First-principles data

formula; space group; case; functional; remark; result
La5Ni2Al; Fmmm; -; mTASK; -; D(E) averaged from about 0.4 eV below to about 0.4 eV above EF 0.810 states/eV per atom
MgScCo4B4; P4/mmm; neutral B-on-Co antisite, 40-atom cell; TASK; -; D(E) averaged from about 0.4 eV below to about 0.4 eV above EF 0.411 states/eV per atom
zirconium ruthenium phosphide; P31m; neutral vacancy on the zirconium sublattice (V_Zr), periodic cell with 27 atoms; SCAN; -; D(E) averaged from about 0.4 eV below to about 0.4 eV above EF 0.429 states/eV per atom
La3 N6 W2; I4/mmm; -; rev-vdW-DF2; -; D(E) averaged from about 0.4 eV below to about 0.4 eV above EF 0.327 states/eV per atom
Ta6RhPt5; Immm; neutral Ta vacancy (next to 7 Pt, 1 Rh and 4 Ta), 36-atom cell; r²SCAN; -; D(E) averaged from about 0.4 eV below to about 0.4 eV above EF 0.615 states/eV per atom
Ag1 Ba2 Sn4 Zn3; P-4m2; neutral vacancy on the tin sublattice (V_Sn) (site 3 of 3), periodic cell with 30 atoms; GGA-PBEsol; -; D(E) averaged from about 0.4 eV below to about 0.4 eV above EF 0.390 states/eV per atom
disilicon carbide; Cm; substitutional nitrogen impurity at the carbon site (N_C) (site 1 of 4), 1-in-12 replacement; r²SCAN; -; D(E) averaged from about 0.4 eV below to about 0.4 eV above EF 0.136 states/eV per atom
Fe6 Ge4 Mg1; R-3m; -; r²SCAN; -; "D(E) averaged from about 0.4 eV below to about 0.4 eV above EF 0.429 states/eV per atom; spin polarization ratio near the Fermi energy -16.46 %; largest atomic spin magnetic moment 2.723 Bohr magnetons"
MoRu4Ni3; Pmm2; -; r²SCAN; -; D(E) averaged from about 0.4 eV below to about 0.4 eV above EF 1.118 states/eV per atom
Mn1 P1 Pt5; P4/mmm; neutral vacancy on the manganese sublattice (V_Mn), periodic cell with 28 atoms; AM05; -; "D(E) averaged from about 0.4 eV below to about 0.4 eV above EF 0.602 states/eV per atom; spin polarization ratio near the Fermi energy 27.31 %; total magnetization of the cell 12.78 Bohr magnetons; largest atomic spin magnetic moment 3.830 Bohr magnetons"
TaPt2S2Se4; P3m1; neutral Ta-on-Pt antisite (next to 3 S and 3 Se), 36-atom cell; r2SCAN+D3(BJ); -; D(E) averaged from about 0.4 eV below to about 0.4 eV above EF 0.358 states/eV per atom
T′-phase lanthanum cuprate; -; substitutional yttrium impurity at the lanthanum site (Y_La), 1-in-10 replacement; r²SCAN; -; D(E) averaged from about 0.4 eV below to about 0.4 eV above EF 0.136 states/eV per atom
Ba1 Ir1 P1; P213; substitutional selenium impurity at the phosphorus site (Se_P), 1-in-8 replacement; r²SCAN; -; D(E) averaged from about 0.4 eV below to about 0.4 eV above EF 0.264 states/eV per atom
Mo3 Nb1 S4 Se4; Pmm2; substitutional tellurium impurity at the selenium site (Te_Se) (next to 3 Mo), 1-in-8 replacement; r2SCAN+D3(BJ); -; D(E) averaged from about 0.4 eV below to about 0.4 eV above EF 0.317 states/eV per atom
N3 Nb2 Ti1; P-6m2; substitutional carbon impurity at the nitrogen site (C_N) (next to 6 Nb), 1-in-12 replacement; GGA-PBEsol; -; D(E) averaged from about 0.4 eV below to about 0.4 eV above EF 0.505 states/eV per atom
As2 Cr3 O2 Sr2; C2; substitutional tellurium impurity at the arsenic site (Te_As), 1-in-8 replacement; GGA-PBEsol; -; "D(E) averaged from about 0.4 eV below to about 0.4 eV above EF 0.479 states/eV per atom; spin polarization ratio near the Fermi energy 35.81 %; total magnetization of the cell 13.64 Bohr magnetons; largest atomic spin magnetic moment 2.771 Bohr magnetons"
Cu3 Ge2 Sr1; P63/mmc; -; HSE; -; D(E) averaged from about 0.4 eV below to about 0.4 eV above EF 0.332 states/eV per atom
Ti8C5; R-3m; Cl substituting for C (site 2 of 3), 1 in 10; HSE; -; D(E) averaged from about 0.4 eV below to about 0.4 eV above EF 0.323 states/eV per atom
WP2; C2/m; V substituting for W, 25% V; PBEsol+SOC; -; D(E) averaged from about 0.4 eV below to about 0.4 eV above EF 0.382 states/eV per atom
Se8 Sn2 Ti1 V1; P1; substitutional arsenic impurity at the selenium site (As_Se) (site 6 of 8), 1-in-16 replacement; HSE06+D3(BJ); -; "D(E) averaged from about 0.4 eV below to about 0.4 eV above EF 0.272 states/eV per atom; spin polarization ratio near the Fermi energy 19.29 %; total magnetization of the cell 2.744 Bohr magnetons; largest atomic spin magnetic moment 1.810 Bohr magnetons"
Sn2Ge3C; Cm; -; GGA-PBEsol; -; D(E) averaged from about 0.4 eV below to about 0.4 eV above EF 0.168 states/eV per atom
Mo7 Pt3 W2; Pm; -; r²SCAN; -; D(E) averaged from about 0.4 eV below to about 0.4 eV above EF 0.788 states/eV per atom
Ca1 Si6 Sr9; C2/m; -; HSE; -; D(E) averaged from about 0.4 eV below to about 0.4 eV above EF 0.400 states/eV per atom
Sc3Pt2Au; P4/mmm; Cu substituting for Pt, 1 in 8; r2SCAN+SOC; -; D(E) averaged from about 0.4 eV below to about 0.4 eV above EF 0.572 states/eV per atom
Ge3 La2 Mn1 Rh4; P-4m2; neutral vacancy on the lanthanum sublattice (V_La), periodic cell with 30 atoms; HSE; not the ground state; "D(E) averaged from about 0.4 eV below to about 0.4 eV above EF 0.416 states/eV per atom; spin polarization ratio near the Fermi energy -4.90 %; total magnetization of the cell 12.86 Bohr magnetons; largest atomic spin magnetic moment 4.288 Bohr magnetons"
Ir4 Mg3 Zr1; P4/mmm; substitutional platinum impurity at the iridium site (Pt_Ir), 1-in-16 replacement; MS-B86bl; -; D(E) averaged from about 0.4 eV below to about 0.4 eV above EF 0.374 states/eV per atom
Cd1 P1 Pd5; P4/mmm; -; GGA-PBEsol; -; D(E) averaged from about 0.4 eV below to about 0.4 eV above EF 0.422 states/eV per atom
HfGa2-type TiAl2; -; substitutional bismuth impurity at the titanium site (Bi_Ti), 1-in-8 replacement; r2SCAN-L; -; D(E) averaged from about 0.4 eV below to about 0.4 eV above EF 0.522 states/eV per atom
Heusler FeCo2Ga; -; substitutional manganese impurity at the iron site (Mn_Fe), 1-in-8 replacement; GGA-PBEsol; -; "D(E) averaged from about 0.4 eV below to about 0.4 eV above EF 0.471 states/eV per atom; spin polarization ratio near the Fermi energy 6.43 %; largest atomic spin magnetic moment 2.875 Bohr magnetons"
Au1 Ba2 Zn3; Fmmm; -; vdW-DF-cx; doubtful: it relaxed to a cell whose proportions differ from the given one's by over 8%; D(E) averaged from about 0.4 eV below to about 0.4 eV above EF 0.619 states/eV per atom
MgYAu2; P63/mmc; Li substituting for Mg, 1 in 8; HSEsol; -; D(E) averaged from about 0.4 eV below to about 0.4 eV above EF 0.452 states/eV per atom
Ca2 N2 Rh1; I4/mmm; neutral hydrogen interstitial (H_i), periodic cell with 25 atoms; GGA-PBEsol; -; D(E) averaged from about 0.4 eV below to about 0.4 eV above EF 0.640 states/eV per atom